Computed values

A nanosheet of YHBrI in P-3m1 (2-layer-thick film) was studied in r2SCAN+rVV10, where its electron affinity (EA) equals 2.86 eV.
A (001) slab of MgY2F8 in C2/m (film 12.9 angstroms in thickness) was studied in vdW-DF-cx, where its electron affinity (EA) equals 1.03 eV.
A (11-20) surface slab of In4P3As (t_film ≈ 10 Å, surface ∥ parent {110}_cubic, outermost As → N) was studied in r2SCAN+D4, where its electron affinity (EA) equals 4.17 eV.
Within r2SCAN+D3(BJ), a (110) slab of MgCdSSe in Pmn21 (film 10.8 angstroms in thickness) is found to have an electron affinity (EA) of 3.77 eV.
Within r²SCAN, a (11-20) slab of Al5P2As2Sb in R3m (film 8.0 angstroms in thickness) is found to have an electron affinity (EA) of 4.17 eV.
A (100) slab of BaMgAsF in P4/nmm (film 10.9 angstroms in thickness) was studied in HSE, where its electron affinity (EA) equals 2.19 eV.
The (010) surface of InGaAl3Sb5 in Cm (6.6 Å film) was studied in r²SCAN, where its electron affinity (EA) equals 4.68 eV.
Within HSE, a (11-20) slab of NdTlS2 in R-3m (film 4.1 angstroms in thickness) (remark: doubtful: this k-mesh is coarse for a metal) is found to have an electron affinity (EA) of 2.60 eV.